First-principles data

When a layer of atomic N on the Al/Ni-terminated NiAl(110) surface (10.0 N atoms/nm²) is calculated with RPBE on rescaled rev-vdW-DF2 geometries (remark: the same calculation in rev-vdW-DF2 missed its lab check on pure metals; the layer reconstructs the surface, and other reconstructions may be lower; metastable, as a structure with a displaced host atom lies over 1 eV lower), the mean adsorption energy per N atom (N taken from gaseous NH3 minus 3/2 H2, negative if exothermic) is 1.31 eV. We ran r2SCAN with half a core hole on a hydroxyl's O at interstitial H (charge +1) in amorphous InGaZnO₄ cooled from the melt at 3 K/ps (remark: such values missed their lab check; a learned potential made the glass; some sites include a lasting rearrangement of the glass) and found that its onset of the O K-edge absorption (where the cross-section reaches 0.25 Mb, with 1 eV broadening, calibrated to ZnO's measured peak, mean over the 4 sites where it's bonded to 1 In and 1 Ga) is 533.38 eV, its onset of the O K-edge absorption (where the cross-section reaches 0.25 Mb, with 1 eV broadening, calibrated to ZnO's measured peak, mean over the 3 sites where it's bonded to 1 In, 1 Ga and 1 Zn) is 533.75 eV, its onset of the O K-edge absorption (where the cross-section reaches 0.25 Mb, with 1 eV broadening, calibrated to ZnO's measured peak, mean over the 3 sites where it's bonded to 1 In and 1 Zn) is 533.22 eV, its onset of the O K-edge absorption (where the cross-section reaches 0.25 Mb, with 1 eV broadening, calibrated to ZnO's measured peak, mean over the 4 sites where it's bonded to 1 In and 2 Zn) is 533.83 eV, its centroid of the O K-edge absorption (over 528 to 548 eV, with 1 eV broadening, calibrated to ZnO's measured peak, mean over 33 sites) is 540.12 eV and its centroid of the O K-edge absorption (over 528 to 548 eV, with 1 eV broadening, calibrated to ZnO's measured peak, lowest of 33 sites) is 539.64 eV. We ran PBEsol ΔSCF on r2SCAN+rVV10 geometries on a Ga atom (in C2H6Ga; bonded to 2 C, and to Ge of the surface) of reacted GaMe3 (split into C2H6Ga (on Ge) and CH3 (on Si)) on bare Si₀.₅Ge₀.₅(100) in the p(2×2) buckled-dimer reconstruction (surface concentration Γ = 0.82 nm⁻²) (remark: not checked against measurements; one random arrangement of the alloy; other products may be lower) and found that its core-level Ga 2p3/2 binding-energy shift (relative to Ga bonded to 3 C in gaseous GaMe3) is -1.22 eV. We ran binary-encounter-Bethe (BEB) theory on G0W0 levels//ωB97X-D3(BJ) on gaseous In(O2CH)2 (name: bis(formato)indium) (remark: not checked against measurements) and found that its electron-impact ionization rate coefficient (Maxwellian electrons, kT = 2 eV) is 2.6e-16 m³/s, its electron-impact ionization rate coefficient (Maxwellian electrons, kT = 3 eV) is 2.1e-15 m³/s, its electron-impact ionization rate coefficient (Maxwellian electrons, kT = 5 eV) is 1.5e-14 m³/s and its electron-impact ionization rate coefficient (Maxwellian electrons, kT = 10 eV) is 8.2e-14 m³/s. We ran r2SCAN meta-GGA on the O vacancy in Ti₃AlC(001)/m-HfO₂(001)/Ti₃AlC(001) (interface 2, m-HfO₂ side, 4.3 Å from the electrode's surface plane, site bonded to 4 Hf, 7.5×10¹³ /cm²) (remark: one site in one model; unstable Bader basins) and found that its number of Bader electrons that the electrode gains from the defect is -0.04. When the ligand transfer F* + B(NMe2)3 → NMe2* + BF(NMe2)2, which hands NMe2 to a top Zn atom (originally bonded to 4 F and 1 O) on fluorinated wurtzite ZnO(10-10) with 11.9 F/nm² (1.34 nm² slab cell) is calculated with rev-vdW-DF2//r2SCAN+rVV10 (remark: not checked against measurements; the surface is metastable, as it has a lower form), the reaction energy (from the separated reactants to the separated products, in the surface's lowest form found) is -0.63 eV. When a Cl atom (bonded to Ti of the surface; one of 2 alike) of reacted SOCl2 (split into OS (on Ti) and 2 × Cl (on Ti)) on bare TiN (100) substrate (surface concentration Γ = 0.86 nm⁻²) is calculated with PBEsol ΔSCF on r2SCAN+rVV10 geometries (remark: its lab check passed, but had no case like this; other products may be lower), the core-level Cl 2p3/2 binding energy (from the Fermi level, calibrated to one measured line) is 197.81 eV. When H interstitial in 2:1:2 (In:Ga:Zn) amorphous In-Ga-Zn oxide (number of atoms: 161, sample index: 6) is calculated with DD-PBE0 + transition-state theory with r2SCAN prefactors (remark: a learned potential made the glass; the activation energy is too high, to judge by measurements), the log10 of the defect's diffusivity in cm²/s (charge +1, at 100 °C) is -17.6, the log10 of the defect's diffusivity in cm²/s (charge +1, at 200 °C) is -14.2, the log10 of the defect's diffusivity in cm²/s (charge +1, at 300 °C) is -12.0 and the log10 of the defect's diffusivity in cm²/s (charge +1, at 400 °C) is -10.5. When the insertion RuCl₄(g) + SiF₂(g) → Ru(SiClF₂)Cl₃(g) is calculated with CCSD(T)//ωB97X-D3(BJ) (remark: the same calculation in ωB97M-V missed its lab check on transition metals' reaction enthalpies; a ground state's spin is unsure), the reaction enthalpy at 298 K is -289.1 kJ/mol. When an As dangling bond (backed by two Ga) with Se in place of the As near the interface of Al2O3 on As-terminated GaAs(001) (0.7 Å deep in GaAs, interface 1, top As-terminated GaAs(001)/Al₂O₃ interface) is calculated with HSE06 hybrid DFT (remark: one site in one model; one charge is only metastable; this method missed its lab check), the transition level above valence band of GaAs (+2/0) is -0.05 eV. We ran HISS on a copper-for-aluminum substitution (CuAl) in rhombohedral perovskite LaAlO₃ (overall spin moment 1 μB when the defect charge is +1, 2 μB when it is 0) and found that its mass-weighted displacement ΔQ between the charge states (+1/0) is 1.72 amu^½ Å and its largest displacement of an atom between the charge states (+1/0) is 0.10 Å. We ran optB88-vdW on rev-vdW-DF2 geometries on an ordered monolayer of the alcohol C12H26O (R-OH → RO* + H*, R = dodecyl, H* on a surface anion) on adsorbate-free rutile-type TiO₂(110) (remark: not checked against measurements; sensitive to the slab's thickness; a small difference, which magnifies errors; at one density or more, not every molecule is bonded to the surface; at one density or more, protons moved, so the layer isn't quite the equation's product) and found that its reaction energy per added molecule (on going from 3.49 to 5.23 per nm², negative if favourable) is -1.8 eV. When a vacuum-separated HfO₂ (111) slab containing 6 cation planes and constructed from the non-centrosymmetric orthorhombic structure (space group Pca2_1) (polar axis c, with 1 × (OH⁻ added on the positive face and H⁺ added on the negative face), doped with 1 Al for Hf and 1 interstitial H per 45 Å² cell, dopants in the outermost cation layer at the polarization's negative face) is calculated with PBEsol on r2SCAN+rVV10 geometries (remark: the same calculation in r2SCAN+rVV10 missed its lab check; includes a lasting rearrangement of the host), the segregation energy from the film's middle (negative if favorable) is -1.250 eV per Al. When HCOOH adsorbed on Ru(0001) precovered with 1.3 dmbd per nm² (1.59 nm² cell, dmbd: 2,3-dimethylbutadiene) is calculated with r2SCAN+rVV10//rev-vdW-DF2 (remark: the same calculation in rev-vdW-DF2 missed its lab check on clean surfaces; the clean surface's cell may differ in width), the change in adsorption energy from the clean surface (positive if weaker) is 0.04 eV. We ran r2SCAN+rVV10 on a single Co adatom on Ta(110) with 0.25 ML Mg substituted into the top layer (remark: this method missed its lab check on metal adatoms; functionals disagree on its spin; the added element's arrangement is assumed) and found that its adsorption energy from the free atom (negative if bound) is -4.595 eV. We ran rev-vdW-DF2 on r2SCAN+rVV10 geometries on the reaction P=O + HCl → P(Cl)-OH of one molecule with one P=O bond in P-doped silica glass (PSG, atomic P/Si = 1/8, Si₃₂P₄O₇₄ supercell) (minimum over the sampled bonds of this type) (remark: barely checked against measurements; the glass is a bond-switching model; probably about 0.2 eV too low, to judge by coupled cluster on molecules) and found that its transition-state energy (relative to the free gas and the empty glass) is 0.69 eV. We ran harmonic transition-state theory on r2SCAN+rVV10//rev-vdW-DF2 on the reaction Ir(CH2CH)* → Ir* + CH2CH* on Ir(100) (remark: the same calculation in rev-vdW-DF2 missed its lab check on barriers) and found that its log10 of the forward rate constant in s⁻¹ (200 °C) is 8.7, its log10 of the forward rate constant in s⁻¹ (300 °C) is 9.4, its log10 of the forward rate constant in s⁻¹ (400 °C) is 9.9 and its log10 of the backward rate constant in s⁻¹ (300 °C, per site at unit coverages) is 6.7. When the Cu-S pair (Cu on Al's site and S off-centre on a vacant Al site) in Al (Fm-3m, No. 225) (supercell size: 108 sites) is calculated with RPBE on rescaled r2SCAN geometries (remark: not checked against measurements; may include binding to the vacancy beside S; may not be converged with the k-mesh; only an order of magnitude, with no vibrational entropy), the log10 of the equilibrium pairing constant (the pairs' concentration over the product of the lone atoms', all per host atom, in dilute solution at 100 °C) is 1.5 and the log10 of the equilibrium pairing constant (the pairs' concentration over the product of the lone atoms', all per host atom, in dilute solution at 400 °C) is 1.3. When the reaction HBr* → Br* + H* on Mo/Si-terminated tetragonal MoSi2(110) is calculated with rev-vdW-DF2 (remark: the saddle is mainly another motion than the bond's breaking), the Br-H distance in the transition state (breaking bond) is 1.49 Å, the magnitude of the transition state's imaginary frequency (rigid slab) is 389 cm-1, the net Bader charge on the adsorbate in the transition state is -0.04 e and the zero-point correction to the forward barrier is -0.04 eV. When Sr on Al's site in wurtzite AlN (P63mc) (charge +2, spin 3/2, about Cs symmetry, nucleus: N with 4 Al at 1.85 to 1.91 Å, 2.78 Å from the atom with the most spin, mean of 2 alike) is calculated with DD-PBE0 on HSE06 geometries (remark: the ground state is unsure; the sign means little, as η is near 1), the quadrupole coupling eQVzz/h of ¹⁴N is 0.11 MHz. When one Y atom inserted into an a-C:H network containing 36% hydrogen (charge state +2, EF at midgap, averaged over the lowest-energy site of each cell) is calculated with r2SCAN+rVV10 on r2SCAN geometries (remark: not checked against measurements; the glass is a bond-switching model; charge or spin leaves the guest in some cells; the glass settled further in some cells), the solution energy (against bulk Y) is 1.45 eV and the solution energy (against a free Y atom) is -2.88 eV. We ran PBE0-D3(BJ) on r2SCAN+rVV10 geometries on one CO2 molecule in GeSe₂ in the amorphous state (most favorable site in one cell, center to nearest glass atom 3.47 Å before insertion, shortest contact after insertion 3.31 Å for O–Se) (remark: not checked against measurements; a learned potential made the glass) and found that its solution energy (from the free gas, negative if bound) is -0.46 eV. We ran harmonic transition-state theory on optB88-vdW//rev-vdW-DF2 on the reaction Cu(Me-amd)* → Cu* + Me-amd* on Al-terminated θ-CuAl2(001) precovered with 16.4 H per nm² (1.46 nm² cell, Me-amd: N,N'-dimethylacetamidinate) (remark: the same calculation in rev-vdW-DF2 missed its lab check on clean surfaces' barriers; the saddle has no imaginary mode on a rigid slab; the surface itself rearranges; the layer rearranges into a higher form than its reference, and a lower one may exist; the search may have missed a lower arrangement of the layer; may include a further rebuilding of the surface; may be too fast, as any rise to the separated fragments isn't counted) and found that its log10 of the reaction probability per collision from the gas (300 °C, if the layer doesn't block it) is 0.0. When an In atom (bonded to 6 O at 2.16 to 2.43 Å) in amorphous 2:1:3 indium-gallium-zinc oxide (no defects, quench #4) is calculated with HSE06 on r2SCAN geometries (remark: such values missed their lab check, which had only other elements; a learned potential made the glass), the quadrupole coupling C_Q of ¹¹⁵In is 222 MHz. When the etch step Br2(g) → Br (on 1 O) + Br (on 1 Ti) (Br2 breaking its Br-Br bond) on clean TiO₂-terminated (001) surface of tetragonal SrTiO₃ (1.21 nm² slab cell) is calculated with r2SCAN+rVV10, the zero-point correction to the activation barrier (from the adsorbed state) is 0.00 eV, the zero-point correction to the transition-state energy (relative to the separated reactants) is 0.02 eV, the zero-point correction to the adsorption energy before reaction is 0.02 eV and the zero-point correction to the reaction energy (from the separated reactants to the product) is 0.03 eV. We ran r2SCAN-D4/SMD//B3LYP-D4 with 12 explicit outer waters on the reduction of aqueous [TiF₂(OH)₂(H₂O)₂] by one electron and one H⁺ to give [TiF₂(OH)(H₂O)₃] (remark: the method's mean absolute error on like measurements is 0.30 V) and found that its standard reduction potential vs SHE is -0.65 V. We ran HSE06 at r2SCAN's lattice on the oxygen-titanium pair (Oᵢ–Ti_In) in cubic In₂O₃ (charge +1, C1 symmetry, local vibrational mode: the only one, mainly a stretch of O-O) (remark: its lab check passed, but had no case like this) and found that its harmonic wavenumber is 1010 cm-1. We ran HSE06 hybrid DFT on an O vacancy near the interface of amorphous SiO2 on β-Ga2O3(-201) (2.9 Å into the β-Ga2O3 from interface 1, at a site bonded to 4 Ga) (remark: one site in one model) and found that its net spin moment (charge state +2) is 0.00 μB and its shortest distance across the vacancy, Ga-Ga (charge state +2) is 3.33 Å. We ran PBEsol on HSE06 geometries on zinc on a lattice site (ZnC) in C (Fd-3m, No. 227) (charge +1, spin 3/2, about Td symmetry, nucleus: C with 4 C at 1.53 to 1.54 Å, 2.33 Å from the atom with the most spin, mean of 12 alike) and found that its isotropic ¹³C hyperfine coupling a is 6.47 MHz, its axial ¹³C hyperfine coupling b (A∥ = a + 2b) is 1.78 MHz and its net spin on the atom (in its Voronoi cell) is 0.039 electrons. We ran HSE06 hybrid DFT on the chlorine-aluminum pair (ClC–AlSi) in 4H-SiC (global-minimum configuration found for each charge state) (remark: not checked against measurements) and found that its change in formation energy at a hydrostatic volume change of -1.5% (charge 0) is 318 meV, its change in formation energy at a hydrostatic volume change of +1.5% (charge 0) is -314 meV, its change in formation energy at -2% biaxial strain in the (001) plane (charge 0) is 866 meV, its change in formation energy at +2% biaxial strain in the (001) plane (charge 0) is -921 meV, its change in formation energy at -1% strain under uniaxial stress along [100] in the most favourable orientation (charge 0) is 142 meV and its change in formation energy at +1% strain under uniaxial stress along [100] in the most favourable orientation (charge 0) is -201 meV. When an O atom (bonded to 2 In and 1 Ga; 2.94 Å from the defect) at interstitial H (charge -1; as a hydroxyl; nearest metals Ga at 2.7 Å, Zn at 2.7 Å, In at 2.8 Å, In at 3.0 Å and In at 3.2 Å) in amorphous 10:1:1 indium-gallium-zinc oxide is calculated with HSE06 on r2SCAN geometries (remark: such values missed their lab check; a learned potential made the glass; it may ionize in a larger cell; metals trap two of the electrons, and in HSE06 such forms are almost never as stable as charge +1; includes a lasting rearrangement of the glass), the quadrupole coupling C_Q of ¹⁷O is 5.34 MHz. We ran RPBE on a near-interface In dangling bond back-bonded to two As and two O atoms at Al₂O₃ on In-terminated InAs(001) (1.0 Å into the InAs from interface 1, the upper cation-terminated (001) face of InAs against Al2O3, total charge 0, reaction: In• + H2O → In-OH + H) (remark: one path at one site in one model; the released atom ends up bonded, not free; the climb out of an intermediate well exceeds this barrier; more than one step, with one saddle converged; no saddle lies above both ends; not checked against measurements) and found that its reverse barrier is 0.00 eV.